Calculations on MgZrSe2 in P6_3/mmc with HSE06 (remark: doubtful: it includes the strain energy of another functional's geometry) yield an enthalpy of formation of -1.41 eV/atom.
Calculations on YPd5Al2 in I4/mmm with r2SCAN yield an enthalpy of formation of -0.97 eV/atom.
Calculations on NaFeP in P4/nmm with r²SCAN-L (remark: doubtful: it includes the strain energy of another functional's geometry) yield an enthalpy of formation of -0.48 eV/atom.
With r2SCAN, we obtain for Fe5Pt3Pd2 in P4/mmm an enthalpy of formation of -0.25 eV/atom.
With r²SCAN+D3(BJ)-ATM, we obtain for La2Pt2Au in P4/mbm (remark: doubtful: it includes the strain energy of another functional's geometry) an enthalpy of formation of -1.13 eV/atom.
Calculations on Cd5Se4Te in I-4 with GAM (remark: doubtful: it includes the strain energy of another functional's geometry) yield an enthalpy of formation of -0.47 eV/atom.
Calculations on Ba2MoW5Se6 in Pm with optPBE-vdW yield an enthalpy of formation of -0.66 eV/atom.
With SOGGA, we obtain for K2LiBP2 in C2/m an enthalpy of formation of -0.34 eV/atom.
Calculations on LaY3Si4 in Amm2 with r2SCAN yield an enthalpy of formation of -0.84 eV/atom.
Calculations on ZrTaSnSe6 in Cm with r2SCAN (remark: doubtful: it includes the strain energy of another functional's geometry) yield an enthalpy of formation of -0.94 eV/atom.
With HSE06, we obtain for NbVSb4 in Cm (remark: doubtful: it includes the strain energy of another functional's geometry) an enthalpy of formation of -0.27 eV/atom.
Calculations on In2AlGa5B2P10 in Cm with PBEsol yield an enthalpy of formation of -0.18 eV/atom.
With MACE-MPA-0 (machine-learned potential), we obtain for AlIn3AsSb3 in Cm an enthalpy of formation of -0.16 eV/atom.
With r2SCAN, we obtain for CaAgF4 in I4/mcm an enthalpy of formation of -2.77 eV/atom.
Calculations on Ti3MoRh in Cmcm with r²SCAN+SOC (remark: doubtful: it includes the strain energy of another functional's geometry) yield an enthalpy of formation of -0.45 eV/atom.
Calculations on an isolated sheet of ZnSbI in Cmcm (1-layer slab) with LDA (remark: doubtful: it includes the strain energy of another functional's geometry) yield an enthalpy of formation of -0.39 eV/atom.
Calculations on Ni8Zr5Ti3 in I4/mmm with BEEF-vdW (remark: doubtful: it includes the strain energy of another functional's geometry) yield an enthalpy of formation of -0.33 eV/atom.
Calculations on BaIn2O4 in Fd-3m with LDA (remark: doubtful: it includes the strain energy of another functional's geometry) yield an enthalpy of formation of -2.14 eV/atom.
Calculations on IrPt4Ni5 in P4/mmm with PET-OMat-S (machine-learned potential) yield an enthalpy of formation of -0.07 eV/atom.
With r2SCAN, we obtain for Hf2NbVN4 in Cm an enthalpy of formation of -1.55 eV/atom.
Calculations on Mg15Rh3CuHg2 in C2/m with r2SCAN yield an enthalpy of formation of -0.21 eV/atom.
Calculations on BaAuSn in Imm2 with OFR2 (remark: doubtful: it includes the strain energy of another functional's geometry) yield an enthalpy of formation of -0.77 eV/atom.
Calculations on Ta4Cr3WN4 in I4mm with PBEsol yield an enthalpy of formation of -0.88 eV/atom.
Calculations on an isolated sheet of TiGeTe6 in C2/m (1-layer slab) with HSE06+D3(BJ) (remark: doubtful: it includes the strain energy of another functional's geometry) yield an enthalpy of formation of -0.16 eV/atom.
Calculations on Rb2SrZn2Se4 in C2/m with MACE-MPA-0 (machine-learned potential) yield an enthalpy of formation of -1.20 eV/atom.
With MACE-MPA-0 (machine-learned potential), we obtain for TiNi3 in P6_3/mmc an enthalpy of formation of -0.45 eV/atom. In the lab, TiNi3 (D024, P63/mmc) shows a formation enthalpy of -140 kJ/mol.
Calculations on HfSnZnN in Cmcm with HSE06 yield an enthalpy of formation of -0.24 eV/atom.
With PBEsol, we obtain for Mn2PAs in Pmn2_1 an enthalpy of formation of -0.52 eV/atom.
With PET-OMat-S (machine-learned potential), we obtain for Hg2MgZnSe4 in I-4 an enthalpy of formation of -0.58 eV/atom.
With MS1, we obtain for SrCaAg2As2 in P-3m1 (remark: doubtful: it includes the strain energy of another functional's geometry) an enthalpy of formation of -0.83 eV/atom.
Calculations on orthorhombic yttrium orthochromite with PBEsol (remark: not the ground state) yield an enthalpy of formation of -2.89 eV/atom.
With HSE06, we obtain for Sc6FeZn5 in Immm (remark: doubtful: it includes the strain energy of another functional's geometry) an enthalpy of formation of -0.27 eV/atom.